Computed values

| compound | space group | system | theory | remark | result |
|---|---|---|---|---|---|
| ordered Sb1.5P2As1.5Al2 | No. 160 | - | PBE+D3(BJ) | - | density of states N(E) averaged over approximately E_F ± 0.4 eV 0.137 states/eV per atom |
| Hg3InGa2C3 | No. 189 | - | PBEsol | doubtful | density of states N(E) averaged over approximately E_F ± 0.2 eV 0.188 states/eV per atom |
| VN | No. 225 | 9 GPa | BLYP | - | Fermi-level density of states 0.933 states/eV per atom; Fermi velocity averaged over the Fermi surface 4.112 10⁵ m/s |
| PtNiGeSi | No. 6 | (100)-plane biaxial strain: +2% | PBE | - | calculated electronic band gap 0.00 eV |
| ordered SnS1.5Se0.5 | No. 26 | - | HSE06@PBE | - | calculated minimum direct band gap 1.536 eV |
| ordered In0.5Ga0.5S | No. 187 | under uniaxial strain of -1.2% in the [0001] direction | PBE+D3(BJ) | - | unit-cell edge length a 3.733 Å; cell parameter along the c axis 15.53 Å; ρ 4.405 g/cm^3; average nearest-neighbor distance ⟨d_NN⟩ 2.441 Å; smallest first-neighbour distance of gallium 2.382 Å; longest Ga bond length in the first coordination shell 2.448 Å |
| Sn2GeSe3 | P-3m1 | +1.5% biaxial strain in the (10-10) plane | PBE | - | volume 26.8 Å^3/atom |
| CdHgSe2 | P3m1 | +1.2% uniaxial strain along [1-100] | optB88-vdW | - | calculated electronic band gap 0.00 eV |
| PbSiCSn | No. 25 | - | r2SCAN | - | density of states N(E) averaged over approximately E_F ± 0.2 eV 0.242 states/eV per atom; Fermi velocity averaged over the Fermi surface 9.495 10⁵ m/s |
| ordered Sc0.75Al0.25N | No. 12 | - | PBE0 | - | calculated minimum direct band gap 3.133 eV |
| TeMoO6 | - | isolated sheet | PBEsol+SOC | doubtful: the gap is so narrow that the bands may be crossed or inverted | calculated minimum direct band gap 0.106 eV |
| ordered Mg0.5Zn0.5O | No. 166 | - | MACE-MPA-0+D3(BJ) (machine-learned potential) | - | energy difference ΔE with respect to the P-3m1 ordered configuration -2.487 meV atom⁻¹ |